Simulation summary

At the hybrid DFT (HSE06) level, neutral V_Na in Rb2NaP (P63/mmc, no. 194) (32-atom supercell, referenced to the pure elements) (remark: doubtful: it includes the strain energy of another functional's geometry) shows a formation energy of 1.3 eV.